Simulation summary

GdCd₅AlSn₅Sb₃As₉ in No. 1, (001) face; DFT-r2SCAN; surface energy: 0.6 J/m^2
Ag8Mn7TeF48 in P1; r²SCAN+U (remark: the magnetic order is undecided); net magnetization: 0.2 μB/atom
MnFe₄Ga in No. 2, (1-22) face; DFT-r2SCAN; WF: 4.6 eV
MgPt₂Al₂ in No. 139, (112) face; DFT-PBEsol; surface energy: 1.3 J/m^2
K2Zn21Se22 in P-4m2; G0W0 from r²SCAN; quasi-particle gap from single-shot GW: 2.74 eV
RhAs in Pnma; DFT (LDA); calculated energy gap: 0.0 eV [expt.: band gap = 0 eV (B31, a metal, no gap)]
Ta₂WMo₂O₁₄ in No. 2; r²SCAN+rVV10; modulus of rigidity (G): 39 GPa; Young's modulus of elasticity: 84 GPa
Li₂SrBr₄ in No. 91, (110) face; DFT-r2SCAN; valence band maximum below the vacuum level: 6.9 eV
SbO2F in P21/c, (100) surface; DFT-r2SCAN; valence band maximum below the vacuum level: 9.8 eV
Y7Zr8N16 in R-3m; DFT-r2SCAN; formation energy per atom: -1.9 eV/atom
Cs₂SnF₄ in No. 62; DFT-HSE06; calculated minimum direct band gap: 3.26 eV; calculated fundamental gap including spin–orbit effects: 3.23 eV
Cu2SO4 in I41/amd; r²SCAN+U+rVV10; average volume per atom: 10 Å^3/atom